Calculated properties

crystal, system, functional, remark, thermodynamically stable charge state with EF at the 4H-SiC valence band maximum [e], stable charge state for EF at the 4H-SiC conduction band minimum [e]
C_i near the SiO₂/4H-SiC interface on the polar c-plane faces, "2.4 Å into the 4H-SiC from interface 2, the C face, (000-1), of 4H-SiC against SiO2, bonded to 2 C at charge +2, bonded to 2 C + 2 Si at charge -2", HSE, one site in one model; shallow levels aren't counted, 2, -1